DFT results

Formula, Space group, Case, Method, Remark, Result
Ru6 adsorbed on the fluorinated α-Al2O3(0001) surface with 15.3 bridging F atoms per nm², -, "lowest form found, unreacted with the surface", PBEsol, the same calculation in r2SCAN+rVV10 missed its lab check, binding energy per atom against isolated adatoms (positive if bound) 4.30 eV; energy to detach one atom as an isolated adatom 5.79 eV; energy per atom relative to the bulk metal 3.45 eV; binding energy per atom against free atoms (positive if bound) 4.31 eV; energy to split into adsorbed clusters of 4 and 2 atoms 6.74 eV; energy to split into adsorbed clusters of 3 and 3 atoms 7.76 eV
Ti(CH3NCH2)(N(CH3)2) adsorbed on Al-terminated Al3Ti(110) precovered with 8.6 C per nm², -, 1.4 nm² cell, optB88-vdW//rev-vdW-DF2, "the same calculation in rev-vdW-DF2 missed its lab check on clean surfaces; the surface itself rearranges; the layer rearranges into a higher form than its reference, and a lower one may exist; the layer has a lower arrangement that the search missed; may include a further rebuilding of the surface", "formation energy (against Ti(s), CH4(g), NH3(g) and H2(g)) 0.25 eV"
α-cristobalite SiO2(101) with 4.9 single silanols per nm², -, "Sb atom (in C6H18BiClSbSi2; bonded to 2 Si and Bi) of the adsorbed product of the step O-BiCl2* + Sb(SiMe3)3 → O-BiCl(Sb(SiMe3)2)* + SiMe3Cl (earlier: BiCl3 binds at O-H and loses Cl as HCl), coverage 0.61 per nm²", r²SCAN ΔSCF on r²SCAN+rVV10 geometries, not checked against measurements; the product may have lower forms, initial-state part of the Sb 3d5/2 shift (relative to Sb bonded to 3 Si in gaseous Sb(SiMe3)3) 1.00 eV
alpha-germanium monotelluride, -, "interstitial platinum (Pt_i), with the pure elements as reservoirs", r²SCAN+rVV10 with HSE06 band edges, a lower state may be missing; not checked against measurements, formation energy with Fermi level in mid gap 0.59 eV
SiGe (F-43m) with Se on 3.12% of the Si sites (7.3×10²⁰ cm⁻³), -, "ordered alloy, periodic array of neutral dopants, at the undoped r2SCAN lattice, site symmetry -43m, no spin-orbit coupling", r²SCAN, not checked against measurements; its carriers are neither clearly free nor bound; the conduction band edge is ill-defined, shift on doping of the lowest level into which the conduction band edge splits -0.267 eV; spectral weight of the lowest level into which the conduction band edge splits 42 %; shift on doping of the second-lowest level into which the conduction band edge splits 0.009 eV; spectral weight of the second-lowest level into which the conduction band edge splits 29 %; shift on doping of the third-lowest level into which the conduction band edge splits 0.205 eV; spectral weight of the third-lowest level into which the conduction band edge splits 27 %
Al(CH3)I* → Al(CH3)* + I* on Al/Cu-terminated θ-CuAl2(101), -, -, rev-vdW-DF2, this method puts whole depositions too far uphill, reaction energy (each species adsorbed separately) -0.13 eV
cubic indium(III) arsenide, "F-43m, #216", "in biaxial tension in (110), equal strains in the plane, free along its normal", r²SCAN, -, strain normal to the plane (at 12% biaxial strain) -5.0 %; strain normal to the plane (at 14% biaxial strain) -5.4 %; strain normal to the plane (at 16% biaxial strain) -5.8 %; strain normal to the plane (at 18% biaxial strain) -6.2 %; strain normal to the plane (at 20% biaxial strain) -6.6 %; strain normal to the plane (at 22% biaxial strain) -7.1 %
cluster of 6 magnesium atoms on hydroxylated monoclinic HfO2(-111) with terminal and bridging OH densities of 2.3 and 2.3 per nm², -, "lowest form found, unreacted with the surface", PBEsol, the same calculation in r2SCAN+rVV10 missed its lab check, binding energy per atom against isolated adatoms (positive if bound) 0.39 eV; energy to detach one atom as an isolated adatom 0.54 eV; energy per atom relative to the bulk metal 0.67 eV; binding energy per atom against free atoms (positive if bound) 1.04 eV; energy to split into adsorbed clusters of 4 and 2 atoms 0.30 eV; energy to split into adsorbed clusters of 3 and 3 atoms 0.54 eV